First-principles data

molybdenum (Mo) (Im-3m, #229) | GGA-PBEsol | DOS near EF (about ±0.4 eV): 0.664 states/eV per atom
YPt2Cu (P4/mmm, #123), neutral Y on the Pt site, 32-site supercell | GGA-PBEsol | DOS near EF (about ±0.4 eV): 0.292 states/eV per atom
PrCu2Si2 (I4/mmm, #139) | r²SCAN | net magnetization: 0.42 μ_B/atom
Co3Zn (110) surface (P4/mmm, #123), film 3.6 angstroms in thickness | r²SCAN | mean NN distance: 2.412 angstrom | z_max − z_min of the slab's atomic positions: 2.143 angstrom | separation of the closest pair of atoms: 2.364 angstrom
Fe2Si8As3P5 (P1, #1) | HSE | formation energy: -0.15 eV/atom
Sn4Ge9Si3 (P1, #1), Ga replacing Ge (site 7 of 9), 1 out of 18 | r²SCAN | a: 4.073 angstrom | unit-cell edge length b: 7.205 angstrom | lattice constant c: 14.22 angstrom | average distance from the dopant site to its 4 nearest neighbors: 2.514 angstrom | change in average atomic volume: -0.117 %
CaAuBi (110) surface (F-43m, #216), film 4.8 angstroms in thickness | LDA | IP: 3.15 eV
HgZnS2, (110) film, about 8 Å thick (on the ordered crystal's own axes) | r²SCAN | IP: 6.05 eV
Zr3PtNi2Zn3 (P31m, #157), neutral missing Ni atom, 27-atom simulation cell, with respect to the elemental phases | r²SCAN | formation energy E_f: 1.85 eV
BaAgAsTe3 (P21/m), (110) surface, 7.8 Å film | r2SCAN+SOC (remark: doubtful: it includes the strain energy of another functional's geometry) | E_surf: 0.26 J m-2
Mg4La2PtAg (Amm2, #38) | vdW-DF2 (remark: doubtful: it includes the strain energy of another functional's geometry) | formation energy: -0.51 eV/atom
Fe3Pt2Pd, (101) film, about 10 Å thick ({301} on the underlying tetragonal axes), with Mn for the outermost Pt | r²SCAN | net magnetization: 2.08 μ_B/atom
Hf4InGaN2 (11-20) surface (P-6m2, #187), film 8.0 angstroms in thickness | r²SCAN | E_surf: 1.95 J m-2
Zr5TiSn2 (Pm, #6) | GGA-PBEsol | DOS near EF (about ±0.4 eV): 0.980 states/eV per atom | excess enthalpy over a mechanical mixture of Pmmn Ti3Sn and Pmmn Zr3Sn: 16.91 meV/atom
La2Ir (P-3m1), (10-10) surface, 7.3 Å film | vdW-DF | workfunction: 1.73 eV
Ag2MoBr6, neutral Mo-on-Ag antisite in a sheet, 36-atom cell | HSE03 (remark: doubtful: this k-mesh is coarse for a metal) | workfunction: 6.56 eV